Calculated properties

formula; space group; case; functional; remark; result
Pt₈Re₂Rh; C2/m; N interstitial (Nᵢ); r2SCAN meta-GGA; -; "N binding energy (one added atom) -2.08 eV; relaxation volume Ω_rel of an interstitial nitrogen atom 11.3 Å3; change in total magnetization of the cell upon insertion of one N atom 0.00 Bohr magnetons"
Pd9Si2; Pnma; interstitial N; r2SCAN meta-GGA; -; "N binding energy (one added atom) -1.95 eV; relaxation volume Ω_rel of an interstitial nitrogen atom 8.3 Å3; change in total magnetization of the cell upon insertion of one N atom 0.00 Bohr magnetons"
Bi₃Sc₄Te; Cmmm; N interstitial (Nᵢ); r2SCAN+rVV10; sensitive to the k-mesh; N binding energy (one added atom) 0.81 eV
CGaTa₃; Cmcm; N interstitial (Nᵢ); r2SCAN meta-GGA; -; "N binding energy (one added atom) 0.44 eV; relaxation volume Ω_rel of an interstitial nitrogen atom 8.1 Å3; change in total magnetization of the cell upon insertion of one N atom 0.00 Bohr magnetons"
GePd₄; P1̄; N interstitial (Nᵢ); r2SCAN meta-GGA; -; "N binding energy (one added atom) -2.01 eV; relaxation volume Ω_rel of an interstitial nitrogen atom 9.3 Å3; change in total magnetization of the cell upon insertion of one N atom 0.00 Bohr magnetons"
HfSi2O6; C2/c; interstitial N; r2SCAN meta-GGA; with one O atom pushed out of its site, with the framework broken; N binding energy (one added atom) -3.93 eV
N₄ZnZr₈; I4/m; N self-interstitial (Nᵢ); r2SCAN meta-GGA; -; "N binding energy (one added atom) 3.12 eV; relaxation volume Ω_rel of an interstitial nitrogen atom 1.2 Å3; change in total magnetization of the cell upon insertion of one N atom 0.00 Bohr magnetons"
Zr2InN; P63/mmc; interstitial N; r2SCAN meta-GGA; -; "N binding energy (one added atom) 0.54 eV; relaxation volume Ω_rel of an interstitial nitrogen atom 11.8 Å3; change in total magnetization of the cell upon insertion of one N atom 0.00 Bohr magnetons"